Simulation summary

When Al(N(CH3)2)3I* → Al(N(CH3)2)3* + I* on the Al-terminated γ-TiAl(110) surface is calculated with rev-vdW-DF2, the Al-I distance in the transition state (breaking bond) is 3.45 Å, the magnitude of the transition state's imaginary frequency (rigid slab) is 45 cm-1, the net Bader charge on the adsorbate in the transition state is -1.17 e and the zero-point correction to the forward barrier is -0.04 eV.
We ran rev-vdW-DF2 on the reaction Al(MeCp)I* → Al(MeCp)* + I* on Al/Sc-terminated Al3Sc(111) and found that its Al-I distance in the transition state (breaking bond) is 3.80 Å, its magnitude of the transition state's imaginary frequency (rigid slab) is 20 cm-1, its net Bader charge on the adsorbate in the transition state is -0.59 e and its zero-point correction to the forward barrier is 0.00 eV.